monoclinic Ni2Co2O5 [C2/m]
functional: r2SCAN+U
formation energy: -1.1 eV per atom

orthorhombic LiMn6In2Ga2Sn2 [Amm2]
functional: r2SCAN
formation energy: -0.1 eV per atom

ScOI [Pmmn]
functional: HSE06+D3
formation energy: -2.8 eV per atom

NaTcO(PO4) [Pna21]
functional: r2SCAN
formation energy: -2.1 eV per atom

rhombohedral Hf2NiBe3 [R-3m]
functional: r2SCAN
formation energy: -0.2 eV per atom

Na2PuF6 [P-3]
functional: r2SCAN
formation energy: -3.6 eV per atom

cubic Na3TaS4 [P-43m]
functional: r2SCAN+rVV10
formation energy: -1.2 eV per atom

LiRh2B2 [Fddd]
functional: r2SCAN
formation energy: -0.4 eV per atom